First-principles data

At the HSE06 on r2SCAN+rVV10 geometries level, a free-standing (100) film of 6 cation layers cut from antipolar orthorhombic (Pbca) Hf0.5Zr0.5O2 (indexed on a 10.0 × 5.2 × 5.1 Å cell, Hf and Zr in alternate planes, bare) (remark: this method missed its lab check; the k-mesh can miss a band edge) shows an ionisation potential from the bulk valence band maximum averaged over the two faces of 8.59 eV.
According to r2SCAN meta-GGA, F migration by the interstitial mechanism in zinc-blende GaP [F-43m] (path: the lowest for long-range travel, charge -1) (remark: not checked against measurements) has an activation energy for migration under hydrostatic strain, volume change -1.5% of 1.111 eV, an activation energy for migration under hydrostatic strain, volume change +1.5% of 1.107 eV, an activation energy for migration in the most favorable orientation, (001) biaxial strain of -2% of 1.067 eV, an activation energy for migration in the most favorable orientation, (001) biaxial strain of +2% of 1.046 eV, a lowest migration barrier over all orientations with uniaxial stress along [110] giving -1% strain of 1.077 eV and a lowest migration barrier over all orientations with uniaxial stress along [110] giving +1% strain of 1.063 eV.
According to scalar-relativistic r2SCAN, an isolated pair of neutral H and Ga atoms (lowest electronic state found, positive if the Ga end is positive) has a net electric dipole at a pair distance of 0.05 Å of -0.11 D, a net electric dipole at a pair distance of 0.07 Å of -0.13 D, a net electric dipole at a pair distance of 0.1 Å of -0.11 D, a net electric dipole at a pair distance of 0.125 Å of -0.10 D, a net electric dipole at a pair distance of 0.15 Å of -0.09 D and a net electric dipole at a pair distance of 0.2 Å of -0.10 D.
According to HSE06 hybrid DFT, (Ca, Si)-codoped w-AlN with Ca on 8.33% and Si on 8.33% of cation sites (σ = 0, single SQS configuration, Al₄₀Ca₄Si₄N₄₈) (remark: this method missed its lab check) has a theoretical band gap (counting any defect levels) of 4.40 eV.
At the r2SCAN+rVV10 level, the reaction O-H* + MoOF4 → O-MoOF3* + HF at a full inhibitor layer of (dimethylamino)trimethylsilane (bound by SiMe3(NMe2) + H* → SiC3H9* + C2H7N; 2.7 per nm²) on amorphous Al₂O₃ surface bearing 7.2 OH groups per nm² (supercell area of 1.11 nm²) (remark: one patch of a glass that a learned potential made; the slab has a lower form) shows a reacting H···F separation at the transition state of 1.19 Å, a reacting Mo···O separation at the transition state of 1.93 Å, a reacting O···H separation at the transition state of 1.18 Å and a reacting Mo···F separation at the transition state of 2.29 Å.
At the RPBE//rev-vdW-DF2 level, the reaction IrH(PF3)4* → IrH(PF3)3* + PF3* on Al/Ir-terminated IrAl(110) (remark: a lower path, on which other bonds change too, may exist) shows a transition-state energy relative to the gas-phase reactant of 2.06 eV.
At the r2SCAN+rVV10 level, Si-doped t-ZrO₂ (P42/nmc) with 3.12% cation substitution and 1.56% of O sites vacant, the vacancies left uncompensated (σ = 0, single SQS configuration, Zr₃₁SiO₆₃) shows an effective coordination number (ECN) of Si of 4.0, a d_mean(Si), bond length of 1.675 Å, an effective coordination number (ECN) of Zr of 6.6, a d_mean(Zr), bond length of 2.152 Å, an effective coordination number (ECN) of O of 3.2 and a d_mean(O), bond length of 2.120 Å.
At the r2SCAN+rVV10 level, MoCl5 adsorbed on 4H-SiC(0001), with one OH on each top Si atom (coverage 1.02 per nm², intact) (remark: the gap nearly closes, so it's sensitive to the cell and method; an idealized termination) shows a total Bader charge summed over the adsorbate atoms, net of nuclear charge of 0.01 e, a vacuum level shift ΔE_vac due to adsorption of -0.51 eV and an adsorbate spin magnetic moment from Hirshfeld partitioning (absolute value) of 1.00 μB.
According to ωB97X-D3(BJ), gaseous LaCl3⁺ (doublet, cation of: lanthanum trichloride) has a harmonic wavenumber of normal mode 1 of 6 in order of increasing frequency of 50 cm⁻¹, a harmonic wavenumber of normal mode 2 of 6 in order of increasing frequency of 60 cm⁻¹, a harmonic wavenumber of normal mode 3 of 6 in order of increasing frequency of 217 cm⁻¹, a harmonic wavenumber of normal mode 4 of 6 in order of increasing frequency of 235 cm⁻¹, a harmonic wavenumber of normal mode 5 of 6 in order of increasing frequency of 339 cm⁻¹ and a harmonic wavenumber of normal mode 6 of 6 in order of increasing frequency of 393 cm⁻¹.
At the r2SCAN meta-GGA level, an O atom (bonded to 1 In and 2 Ga; 2.95 Å from the defect) at interstitial H (charge -1; as H on metal; nearest metals In at 1.8 Å, Ga at 2.1 Å, Ga at 3.1 Å, Ga at 3.4 Å and Ga at 3.7 Å) in amorphous In-Ga oxide (In:Ga = 1:2) (remark: such values missed their lab check; a learned potential made the glass; usually not the lowest form at this charge) shows a ¹⁷O quadrupole coupling C_Q (eQV_zz/h) of 4.96 MHz and an EFG asymmetry parameter η of 0.70.
According to HSE06 hybrid DFT, an O atom (bonded to 2 Si at 1.59 to 1.60 Å with an angle of 162°; 3.4 Å from the defect's centre; 1.9 Å into the amorphous SiO2 from the interface at the C face (000-1) of 4H-SiC) at a C dangling bond (backed by three Si) with added F (charge 0; at the interface at the C face (000-1) of 4H-SiC) in a stack of SiO2 on the polar faces of 4H-SiC (model 3) (remark: one small model of the interface) has an IAO partial charge on O in the ground state of -0.92 e.
At the PBEsol on rescaled r2SCAN geometries level, an extra H atom in amorphous Ta2N (in one cell, at the most stable site, with nearby atoms Ta 1.90, Ta 2.04, Ta 2.05 Å away, without zero-point energy) (remark: not checked against measurements; a learned potential made the glass) shows an E_sol (most stable site, per atom, vs. H₂ gas) of -0.74 eV.
At the HSE06 hybrid DFT level, C14 Laves phase MgZn₂ (r2SCAN-optimized geometry) shows an a-axis ρ₀λ figure of merit in the constant-mean-free-path approximation of 16.0 ×10⁻¹⁶ Ω m², a (ρ₀λ)_c, constant mean free path of 16.5 ×10⁻¹⁶ Ω m² and a ρλ product (constant mean free path, from the direction-averaged conductivity) of 16.2 ×10⁻¹⁶ Ω m².
At the scalar-relativistic MP2 level, an isolated neutral He–Be atom pair (lowest state found, E(AB) − E(A) − E(B)) (remark: not checked against measurements) shows an energy relative to the separated atoms at R = 1.2 Å of 2.654 eV, an energy relative to the separated atoms at R = 1.3 Å of 2.172 eV, an energy relative to the separated atoms at R = 1.4 Å of 1.813 eV, an energy relative to the separated atoms at R = 1.5 Å of 1.522 eV, an energy relative to the separated atoms at R = 1.6 Å of 1.272 eV and an energy relative to the separated atoms at R = 1.8 Å of 0.866 eV.
At the optB88-vdW//rev-vdW-DF2 level, CH₃C(CH₂)CH₃* on Al/Co-terminated CoAl(110) (remark: the same calculation in rev-vdW-DF2 missed its lab check on binding energies) shows a Gibbs free energy change on adsorption (harmonic) at 200 °C and 10 Pa of 0.23 eV, a Gibbs free energy change on adsorption (harmonic) at 300 °C and 10 Pa of 0.51 eV and a Gibbs free energy change on adsorption (harmonic) at 400 °C and 10 Pa of 0.78 eV.
According to ωB97M-V/SMD//B3LYP-D4, the aqueous cleavage of the Si-Si bond of SiH-Si at a corner of a ten-atom cage cut from silicon and capped with H, as on a (111) face (a cluster model of silicon) by HF (plus 3 explicit H2O, etchant conc. 1 M, proceeding associatively) (remark: this method missed its lab check) has a ΔGRC relative to isolated reactants (T = 25 °C) of 28.1 kJ mol⁻¹, a Gibbs free energy of the first transition state (Si-F bond formation and 2 H transfers) relative to the separated reactants at 25 °C of 85.4 kJ mol⁻¹, a ΔG‡ measured from the separated reactants at 25 °C (TS2: Si–Si scission and H transfer) of 124.5 kJ mol⁻¹ and a relative Gibbs energy of the post-reaction complex (25 °C, separated reactants as zero) of -17.0 kJ mol⁻¹.